crystal & symmetry & method & remark & ΔH_f [eV/atom] \\
\hline
MoZn & P2₁/m, monoclinic & optB88-vdW & doubtful: it includes the strain energy of another functional's geometry & 0.09 \\
HfZr₂Se₃S₃ & P1, triclinic & r2SCAN+D3(BJ) & - & -1.73 \\
WAl₃ & P4/mmm, tetragonal & HSE06 & - & 0.05 \\
ordered La₂Al₂Se₀.₅S₀.₅ & C2/m, monoclinic & PET-MAD-S 1.6 (machine-learned potential) & - & -1.26 \\
ordered In₀.₆Ga₀.₄P₀.₆Sb₀.₄ & R3m, rhombohedral & r²SCAN & - & -0.23 \\
TaReS₂Se₂ & P3m1, trigonal & HSE06+D3(BJ) & - & -0.71 \\
ordered CuGa₀.₅Al₀.₅Te₂ & I-4, tetragonal & PBEsol & - & -0.27 \\
ordered In₀.₇₅Al₀.₂₅P₀.₇₅Sb₀.₂₅ & R3m, rhombohedral & r²SCAN & - & -0.36 \\